DFT results

tetragonal TiZrSr<sub>2</sub>O<sub>6</sub>(100) surface in I4/m, 11.2 Å slab; PBEsol; E<sub>vac</sub> − E<sub>VBM</sub>: 6.18 eV
GeO2 in Pa-3, (001) surface, 4.8 Å film; HSE06@PBE; E<sub>vac</sub> − E<sub>VBM</sub>: 8.83 eV
trigonal Ga<sub>2</sub>TeSe in P-3m1, nanosheet, thickness of 3 layers; r²SCAN+D3(BJ) (remark: doubtful); E<sub>vac</sub> − E<sub>VBM</sub>: 5.06 eV
zinc-blende CdS(110) surface, 16.7 Å slab; r²SCAN; E<sub>vac</sub> − E<sub>VBM</sub>: 6.26 eV [experiment: CdS (phase not stated): ionisation energy 6.7 eV (single crystal, (110) face, 1x1 surface)]
chalcopyrite MgSiN<sub>2</sub>(110) surface, 6.5 Å slab; r²SCAN; E<sub>vac</sub> − E<sub>VBM</sub>: 5.43 eV
PbBr<sub>2</sub>, nanosheet; HSE06; E<sub>vac</sub> − E<sub>VBM</sub>: 7.69 eV
Ga2AlP2As in P3m1, (11-20) surface, 7.8 Å film; PBE+D3; E<sub>vac</sub> − E<sub>VBM</sub>: 5.26 eV
ferroelectric TaLiO<sub>3</sub>(11-20) surface, 10.4 Å slab; PBE; E<sub>vac</sub> − E<sub>VBM</sub>: 6.65 eV
AlN, (001) film, about 8 Å thick, with Sc for the outermost Al; revPBE; E<sub>vac</sub> − E<sub>VBM</sub>: 2.26 eV
rhombohedral AlScY<sub>2</sub>N<sub>4</sub>(11-20) surface in R3m, 4.9 Å slab; PBE; E<sub>vac</sub> − E<sub>VBM</sub>: 3.30 eV
rhombohedral SrBaF<sub>2</sub>I<sub>2</sub>(11-20) surface in R-3m, 6.4 Å slab; PBEsol; E<sub>vac</sub> − E<sub>VBM</sub>: 5.47 eV
InAs, (110) film, about 9 Å thick, with Sb for the outermost As; PBE; E<sub>vac</sub> − E<sub>VBM</sub>: 4.44 eV
CuInO2 in P3m1, (11-20) surface, 3.4 Å film; PBEsol; E<sub>vac</sub> − E<sub>VBM</sub>: 5.12 eV
SnS in Pnma, (010) surface, 6.0 Å film; PBE; E<sub>vac</sub> − E<sub>VBM</sub>: 4.88 eV [experiment: SnS (Pnma): ionisation energy 4.71 eV (single crystal, 300 K, XPS)]
orthorhombic GaIn<sub>2</sub>P<sub>2</sub>As(010) surface in Imm2, 12.3 Å slab; PBEsol; E<sub>vac</sub> − E<sub>VBM</sub>: 4.97 eV
Pt<sub>2</sub>SnHfS<sub>8</sub>, nanosheet; HSE06; E<sub>vac</sub> − E<sub>VBM</sub>: 6.93 eV